Simulation summary

Q: What does optB88-vdW//rev-vdW-DF2 give for CH$_{3}$CH(CH$_{3}$)NCHCO(a) → CH$_{3}$CH(CH$_{3}$)NCH(a) + CO(a) on the nickel (111) surface (remark: the same calculation in rev-vdW-DF2 missed its lab check)?
A: The forward barrier E$_{a}$,fwd, referenced to the adsorbed reactant is 0.46 eV.

Task: estimate the rev-vdW-DF2 result for the decomposition of surface-bound CH$_{2}$CCH$_{2}$ to surface-bound CH$_{2}$CCH and hydrogen adatom on Mo(321) (remark: this method missed its lab check).
Answer: forward barrier E$_{a}$,fwd, referenced to the adsorbed reactant 0.35 eV and energy of the activated complex relative to the reactant in the gas phase -2.70 eV

Task: estimate the r2SCAN+rVV10//rev-vdW-DF2 result for the reaction Mo((CH3)3CN)(N(CH3)2)2* → Mo((CH3)3CN)(N(CH3)2)* + N(CH3)2* on Si-terminated tetragonal MoSi2(112) (remark: the same calculation in rev-vdW-DF2 missed its lab check; the barrier may be too low, as DFT didn't follow the whole path).
Answer: forward barrier E$_{a}$,fwd, referenced to the adsorbed reactant 0.29 eV

Task: estimate the rev-vdW-DF2 result for the reaction Ti(CH3NCH2)(N(CH3)2)* → Ti(N(CH3)2)* + CH3NCH2* on Si-terminated C54-TiSi2(111) (remark: this method missed its lab check).
Answer: forward barrier E$_{a}$,fwd, referenced to the adsorbed reactant 0.78 eV

Q: What does rev-vdW-DF2 give for the bond-breaking step that turns adsorbed CH$_{3}$N(CH$_{3}$)CH$_{2}$CN(CH)CH$_{3}$ into adsorbed CH$_{3}$N(CH$_{2}$)CH$_{2}$CN(CH)CH$_{3}$ plus hydrogen adatom on Al/Co-terminated CoAl(110) (remark: this method missed its lab check)?
A: The forward barrier E$_{a}$,fwd, referenced to the adsorbed reactant is 0.65 eV.

Task: estimate the optB88-vdW//rev-vdW-DF2 result for the reaction cyclo[C(CH2CH3)(O)CHCHCHCH]* → (EtCp)* + O* on Ir(211) (remark: the same calculation in rev-vdW-DF2 missed its lab check).
Answer: forward barrier E$_{a}$,fwd, referenced to the adsorbed reactant 1.08 eV

Task: estimate the rev-vdW-DF2 result for the SiCl$_{2}$I* → SiClI* + Cl* step on the Si-terminated IrSi(011) slab (axes b < a < c) (remark: this method missed its lab check).
Answer: forward barrier E$_{a}$,fwd, referenced to the adsorbed reactant 0.06 eV

Task: estimate the r2SCAN+rVV10//rev-vdW-DF2 result for the elementary step SiF$_{2}$I* → SiF$_{2}$* + I* on the Ru/Si-terminated (110) surface of RuSi in the CsCl structure type (remark: the same calculation in rev-vdW-DF2 missed its lab check).
Answer: forward barrier E$_{a}$,fwd, referenced to the adsorbed reactant 0.26 eV

Task: estimate the r2SCAN+rVV10//rev-vdW-DF2 result for the reaction SiBr2I* → SiBrI* + Br* on Si-terminated TaSi2(10-12) (remark: the same calculation in rev-vdW-DF2 missed its lab check).
Answer: forward barrier E$_{a}$,fwd, referenced to the adsorbed reactant 0.26 eV

Q: What does r2SCAN+rVV10//rev-vdW-DF2 give for the step c-[CH(O)CH$_{2}$CH$_{2}$CHCHCH$_{2}$CH$_{2}$CH](ad) → cod(ad) + O(ad) on the (111) facet of Rh (cod: 1,5-cyclooctadiene) (remark: the same calculation in rev-vdW-DF2 missed its lab check; the slab's lower magnetic state isn't used)?
A: The forward barrier E$_{a}$,fwd, referenced to the adsorbed reactant is 0.85 eV.

Task: estimate the optB88-vdW//rev-vdW-DF2 result for the decomposition of surface-bound CH$_{3}$CH$_{2}$CH to surface-bound CH$_{3}$CH$_{2}$C and hydrogen adatom on Ru(10-15) (remark: the same calculation in rev-vdW-DF2 missed its lab check).
Answer: forward barrier E$_{a}$,fwd, referenced to the adsorbed reactant 0.25 eV

Task: estimate the optB88-vdW//rev-vdW-DF2 result for bond cleavage in Ta(NH$_{3}$)I$_{4}$* yielding Ta(NH$_{2}$)I$_{4}$* + H* on ε-TaN(10-11) terminated by N atoms (remark: the same calculation in rev-vdW-DF2 missed its lab check; only an estimate, as no saddle converged; further bonds break past the saddle).
Answer: forward barrier E$_{a}$,fwd, referenced to the adsorbed reactant 0.83 eV

Task: estimate the optB88-vdW//rev-vdW-DF2 result for the reaction COOH* → CO* + OH* on Ni/Si-terminated NiSi(111) (remark: the same calculation in rev-vdW-DF2 missed its lab check).
Answer: forward barrier E$_{a}$,fwd, referenced to the adsorbed reactant 0.55 eV

Task: estimate the RPBE//rev-vdW-DF2 result for the surface reaction SiCl$_{2}$N(C(CH$_{3}$)(NCH(CH$_{3}$)$_{2}$))(CH(CH$_{3}$)$_{2}$)(ads) → iPr-amd(ads) + SiCl$_{2}$(ads) on NiSi$_{2}$(111) with Si termination (iPr-amd: N,N'-diisopropylacetamidinate).
Answer: forward barrier E$_{a}$,fwd, referenced to the adsorbed reactant 0.95 eV

Task: estimate the r2SCAN+rVV10//rev-vdW-DF2 result for the decomposition of surface-bound SiCl$_{2}$ to surface-bound SiCl and chlorine adatom on W(110) (remark: the same calculation in rev-vdW-DF2 missed its lab check; further bonds break past the saddle).
Answer: forward barrier E$_{a}$,fwd, referenced to the adsorbed reactant 0.07 eV and energy of the activated complex relative to the reactant in the gas phase -3.52 eV

Q: What does optB88-vdW//rev-vdW-DF2 give for cyclo[C(CH$_{3}$)(SiI)CHCHCHCH]* → cyclo[C(CH$_{3}$)(Si)CHCHCHCH]* + I* on Si-terminated PtSi(011) (b < a < c) (remark: the same calculation in rev-vdW-DF2 missed its lab check; the saddle has no imaginary mode on a rigid slab)?
A: The forward barrier E$_{a}$,fwd, referenced to the adsorbed reactant is 0.06 eV.

Q: What does optB88-vdW//rev-vdW-DF2 give for the bond scission of adsorbed Al(C$_{2}$H$_{5}$)Br$_{2}$ that gives AlBr$_{2}$* and C$_{2}$H$_{5}$* on the Al-terminated (110) surface of Al$_{3}$Ta (remark: the same calculation in rev-vdW-DF2 missed its lab check; the saddle is mainly another motion than the bond's breaking)?
A: The forward barrier E$_{a}$,fwd, referenced to the adsorbed reactant is 0.61 eV and the energy of the activated complex relative to the reactant in the gas phase is -1.53 eV.

Task: estimate the rev-vdW-DF2 result for the bond-breaking step that turns adsorbed CHNH into adsorbed HCN plus hydrogen adatom on Co/Si-terminated CoSi(100) (remark: this method missed its lab check).
Answer: forward barrier E$_{a}$,fwd, referenced to the adsorbed reactant 1.56 eV

Q: What does rev-vdW-DF2 give for H atom transfer from adsorbed HCHO to the Al-terminated θ-CuAl$_{2}$(001) surface, leaving HCO* (remark: this method missed its lab check)?
A: The forward barrier E$_{a}$,fwd, referenced to the adsorbed reactant is 1.53 eV and the energy of the activated complex relative to the reactant in the gas phase is -1.01 eV.

Task: estimate the r2SCAN+rVV10//rev-vdW-DF2 result for Ti–Br bond cleavage in adsorbed TiBr, leaving Ti* and Br*, on Al$_{3}$Ti(110) with Al termination (remark: the same calculation in rev-vdW-DF2 missed its lab check; the program warned about an electronic state; the saddle has no imaginary mode on a rigid slab).
Answer: forward barrier E$_{a}$,fwd, referenced to the adsorbed reactant 1.27 eV

Task: estimate the optB88-vdW//rev-vdW-DF2 result for dissociation of adsorbed BH$_{2}$OC(CH$_{3}$)(CHC(CH$_{3}$)(O)) into acac* and BH$_{2}$* on Cu(111) (acac: acetylacetonate) (remark: the same calculation in rev-vdW-DF2 missed its lab check).
Answer: forward barrier E$_{a}$,fwd, referenced to the adsorbed reactant 0.98 eV and energy of the activated complex relative to the reactant in the gas phase 0.78 eV

Q: What does rev-vdW-DF2 give for the reaction Al(N(CH3)2)F2* → Al(N(CH3)2)F* + F* on Al-terminated RuAl(100) (remark: this method missed its lab check)?
A: The forward barrier E$_{a}$,fwd, referenced to the adsorbed reactant is 1.07 eV and the energy of the activated complex relative to the reactant in the gas phase is -1.89 eV.

Q: What does r2SCAN+rVV10//rev-vdW-DF2 give for *SiBr$_{2}$ → *SiBr + *Br on Mo$_{3}$Si(110) (Si-terminated) (remark: the same calculation in rev-vdW-DF2 missed its lab check)?
A: The forward barrier E$_{a}$,fwd, referenced to the adsorbed reactant is 0.33 eV and the energy of the activated complex relative to the reactant in the gas phase is -2.47 eV.

Q: What does optB88-vdW//rev-vdW-DF2 give for the reaction cyclo[CCCH2CH2CHCHCHCH2]* → cyclo[CCCH2CHCHCHCHCH2]* + H* on Al/Ir-terminated IrAl(110) (remark: the same calculation in rev-vdW-DF2 missed its lab check)?
A: The forward barrier E$_{a}$,fwd, referenced to the adsorbed reactant is 0.78 eV.